First-principles data

Q: What does DFT (PBEsol) give for tetragonal Mo7NbTa4 (space group I4/mmm)?
A: The V/N is 16.1 A^3/atom.

Q: What does PET-OMat-S (machine-learned potential) give for tetragonal RuZrHf2N4 (space group P4mm)?
A: The V/N is 11.5 A^3/atom.